At the r2SCAN+rVV10 level, EuO(OH) (space group P21/m) shows an average volume per atom of 11.7 Å^3/atom.

At the r2SCAN meta-GGA level, MoAl$_{5}$BC$_{3}$ (space group P3m1, trigonal) shows a K$_{0}$ of 176 GPa.

At the r2SCAN+U level, LiMn$_{2}$AsO$_{6}$ (space group P1, triclinic) shows a maximum on-site magnetic moment of 4.08 μB and an energy advantage of parallel spin alignment over the best alternative arrangement of -16 meV per magnetic atom.

At the PBEsol+DMFT at 600 K level, monoclinic perovskite BiMnO$_{3}$ (space group C2/c, monoclinic) (double counting: following, kelvin: 600) shows a magnetic-ion contribution to the states at the poorer edge of that gap of 63 %.

At the r2SCAN meta-GGA level, LiRhSe2 (space group R3m) shows a volumetric mass density of 5.61 g/cc and a crystal binding energy relative to isolated atoms of 3.85 eV per atom.

At the r2SCAN+D4 level, C$_{2}$HO$_{2}$NS$_{2}$ (space group P2$_{1}$/c, monoclinic) shows an energy relative to competing phases of 119 meV per atom.

At the r2SCAN meta-GGA level, Cs$_{2}$Ba$_{2}$PtPo$_{2}$ (space group R$\bar{3}$m, rhombohedral) shows a volumetric mass density of 5.91 g/cc, an energy relative to competing phases of 205 meV per atom and a crystal binding energy relative to isolated atoms of 3.28 eV per atom.

At the r2SCAN+rVV10 level, CaGeO$_{2}$(OH)$_{2}$ (space group Cc, monoclinic) shows a calculated energy gap of 4.64 eV.

According to r2SCAN meta-GGA, Ni$_{3}$InH (space group P6$_{3}$/mmc, hexagonal) (element: H) has an avg. E$_{bind}$ of H in the lattice of 0.33 eV per atom, a ΔV/V$_{0}$ on H insertion (V$_{0}$ = volume of the H-free host) of 2.9 %, a ΔE vs. competing phases (all H extracted) of 54 meV per atom, an unsigned volumetric swelling due to its hydrogen content of 2.9 % and a binding energy averaged over the H atoms of 0.33 eV.

According to r2SCAN+U, Cs$_{6}$V$_{2}$Br$_{5}$F$_{7}$ (space group P4mm, tetragonal) has a volumetric mass density of 4.51 g/cc and an energy relative to competing phases of 38 meV per atom.

At the r2SCAN+rVV10 level, CsSnBr3 (space group C2/m) (remark: the crystal is unstable) shows an energy required to release solid Br of 1.29 eV per atom.

At the r2SCAN meta-GGA level, ThTaN$_{3}$ (space group Imma, orthorhombic) shows a volumetric mass density of 11.55 g/cc and a crystal binding energy relative to isolated atoms of 7.34 eV per atom.